Calculated properties

When NiPtW (I4mm, no. 107) is calculated with DFT-LDA (remark: doubtful: it includes the strain energy of another functional's geometry), the E_f is -0.16 eV/atom.
When TiRb2F5 (Immm, no. 71) is calculated with SevenNet-l3i5 (machine-learned potential), the B0 is 33 GPa.
We ran optB88-vdW on HfAlC2 (P4/mmm) and found that its density of electronic states g(E) within roughly 0.2 eV on either side of the Fermi level is 0.608 states/eV per atom and its ⟨vF⟩ is 4.285 10⁵ m/s.
When WCo2Si2 (I4/mmm, no. 139) is calculated with HSE12s, the calculated electronic band gap is 0.00 eV.
When a Na-on-K substitution in Ag3KRb2Sb2 (R-3m, no. 166) (1 out of 4) is calculated with WC (remark: doubtful: it includes the strain energy of another functional's geometry), the ΔE_sub is 0.72 eV.
When a neutral H interstitial in HfTi3C2 (P63/mmc) (48-atom cell, from the pure elements) is calculated with GGA-PBEsol, the E_form is -0.77 eV.
We ran HSE on Sn3NiPd2La3 (P-62m, no. 189) and found that its density of electronic states g(E) within roughly 0.2 eV on either side of the Fermi level is 0.220 states/eV per atom.
We ran MACE-MPA-0 (machine-learned potential) on a neutral O interstitial defect in Al9Nb2Ti (Fmmm, no. 69) (vs. pure elements, 36 atoms/cell) and found that its E_form is -2.41 eV.
We ran r²SCAN on an As-on-Sb substitution in Ga3Au4Ba2Sb (P-4m2, no. 115) (1 out of 4) and found that its unit-cell edge length a is 4.777 Å, its c-axis length is 10.38 Å, its average distance from the impurity site to the 4 nearest atoms is 2.732 Å and its atomic volume change ΔΩ/Ω0 is -0.791 %.
When BiCd2AcO6 (R3, no. 146) is calculated with GGA-PBEsol, the calculated largest eigenvalue gap in the neighborhood of the Fermi level is 1.669 eV and the calculated highest occupied to lowest unoccupied eigenvalue gap is 0.766 eV.
We ran r²SCAN on In substituting for Si in Mg2SiO4 (Fddd) (1 in 4) and found that its cell spin magnetic moment is 1 Bohr magnetons and its max. atomic spin moment ms is 0.140 Bohr magnetons.
We ran rVV10 on a Sb-on-Te substitution in Mg2TeCl2 (R-3m, no. 166) (1 out of 7) and found that its ΔE_sub is 1.58 eV.